(100)-oriented Nb2WMo4 surface in Fmm2, 4.7 Å thick layer by r2SCAN → density of states within about 0.2 eV of the Fermi level 0.781 states/eV per atom
Li4SO3H4 in Pm by AM05 (remark: doubtful: the cell and its end members may not have kept one structure) → energy of mixing from LiOH and LiSH in the Ama2 structure 29.34 meV/atom
ScZr5N6 in C2/m, N-site O (site 1 of 2), sublattice concentration 1/18 by LDA (remark: doubtful: it includes the strain energy of another functional's geometry) → substitution energy -1.45 eV
L12 Ni3Ge in Pm-3m by LAK → density of states within about 0.4 eV of the Fermi level 0.657 states/eV per atom
TaMo3S4Te4 in Pm, Sb substituting for Te (site 3 of 4), 1 in 8 by r2SCAN+rVV10 → lattice constant a 5.843 Å, lattice constant b 3.346 Å, lattice constant c 13.72 Å, mean distance from the doped site to its 3 nearest neighbours 2.804 Å, change in volume per atom -0.292 %
ordered Sc0.4In0.6N in R3m, neutral missing In atom (site 1 of 3), periodic cell with 30 atoms by r2SCAN → net spin moment of the cell 3 μB, largest spin moment on one atom 0.790 μB
TiSi2C3 in P3m1 by PET-MAD-S 1.6+D3(BJ) (machine-learned potential) → shear modulus (Hill average) 120.7 GPa, Young's modulus (Hill average) 300.9 GPa, elastic constant C11 420.7 GPa, elastic constant C12 102.0 GPa, elastic constant C13 74.73 GPa, elastic constant C33 435.2 GPa
rock-salt GaN in Fm-3m, W substituting for Ga, 1 in 16 by TM (remark: doubtful: the moment doesn't fit the electron count, so bands are partly filled on this k-mesh) → net spin moment of the cell 2.688 μB, largest spin moment on one atom 1.775 μB
Ca2MgCu4 in I4/mcm by HSE06 → computed band gap 0.00 eV
ZrNiSi in I4/mmm by PBEsol → density of states within about 0.2 eV of the Fermi level 0.681 states/eV per atom, shear modulus (Hill average) 99.87 GPa, Young's modulus (Hill average) 250.5 GPa, elastic constant C11 267.9 GPa, elastic constant C12 115.6 GPa, elastic constant C13 109.9 GPa
mitrofanovite Pt3Te4, Pt-site Ir (next to 3 Pt and 3 Te), sublattice concentration 1/12 by PBEsol → density of states within about 0.4 eV of the Fermi level 0.353 states/eV per atom
Zr4Au4AlGa3 in P-43m by PBEsol → computed band gap 0.57 eV
(100)-oriented NbMoN surface in P4/nmm, 10.8 Å thick layer by HISS → computed band gap 0.00 eV
TaNi5 in C2/m by HSE12s → computed band gap 0.00 eV
Pt3SSe3Te2 in Cm, neutral missing Pt atom (next to 5 Se and 1 Te), 27-atom cell, μ_i = μ_i(pure element) by r2SCAN+D3(BJ)-ATM (remark: doubtful: it includes the strain energy of another functional's geometry) → formation energy 2.36 eV
HfAuAl in P-62m by PBEsol → density of states within about 0.2 eV of the Fermi level 0.354 states/eV per atom, shear modulus (Hill average) 70.31 GPa, Young's modulus (Hill average) 182.8 GPa, elastic constant C11 230.5 GPa, elastic constant C12 94.57 GPa, elastic constant C13 126.4 GPa
V8N in P42/mnm by r2SCAN+rVV10 → formation energy -0.40 eV/atom
strontium zinc tungstate in I4/m, Sr-site Sc, sublattice concentration 1/6 by r2SCAN+rVV10 → net spin moment of the cell 1 μB, largest spin moment on one atom 0.198 μB
Ir3Ni7 in C2/m by r2SCAN+SOC → density of states within about 0.4 eV of the Fermi level 1.542 states/eV per atom
Ni4Cu3In3 in P-3m1, Cu-site Au (6-fold site), sublattice concentration 1/9 by r2SCAN → lattice constant a 4.169 Å, lattice constant c 10.05 Å, mean distance from the doped site to its 6 nearest neighbours 2.583 Å, change in volume per atom 1.093 %
L12 MnPt3 by PBEsol+DMFT → largest lasting moment of a d shell in the paramagnet 3.961 μB, largest instantaneous moment of a d shell 4.067 μB
VRu3Si2 in P4/mmm by PBEsol → density of states within about 0.4 eV of the Fermi level 0.532 states/eV per atom, spin polarisation near the Fermi level 3.31 %, largest spin moment on one atom 0.249 μB
Ta4Re2MoIr in Pmmm by r2SCAN → formation energy -0.45 eV/atom
Sr3Ta2TiO9 in P-3m1, neutral missing Sr atom (site 1 of 2), periodic cell with 45 atoms by PBEsol → density of states within about 0.4 eV of the Fermi level 0.198 states/eV per atom
ScAg5 in P4/mmm, Ag-site Au (next to 10 Ag), sublattice concentration 1/20 by r2SCAN → lattice constant a 3.456 Å, lattice constant c 9.105 Å, mean distance from the doped site to its 10 nearest neighbours 2.880 Å, change in volume per atom 0.066 %
Mg3Hf2TiN6, (100) slab, ~13 Å thick, indexed on the ordered crystal's axes, outermost Mg replaced by Ca by HISS → electron affinity 1.18 eV
Pt4PdCu7 in P-3m1, Cu-site Mn (site 1 of 4), dopant: Mn, 3.57% by PBEsol → density of states within about 0.4 eV of the Fermi level 0.423 states/eV per atom, spin polarisation near the Fermi level -0.96 %, net spin moment of the cell 4.153 μB, largest spin moment on one atom 3.762 μB
Zr5Pb3Sb in P63/mcm, neutral missing Zr atom (7-fold site), periodic cell with 36 atoms by PBEsol → density of states within about 0.4 eV of the Fermi level 0.604 states/eV per atom
Sc6ReO12 in R-3 by vdW-DF-cx → net magnetic moment 0.05 μB/atom
ordered Zr0.5Ti0.5Ag4 in C2/m by HSE06 → formation energy 0.05 eV/atom
ordered Ga0.75Al0.25P in I212121, neutral antisite Ga on the Al sublattice, periodic cell with 32 atoms by HSE06 → computed widest gap near the Fermi level 2.296 eV, computed gap between filled and empty levels 2.296 eV
ZnHgSe2 in Cm by HSE06 → formation energy -0.58 eV/atom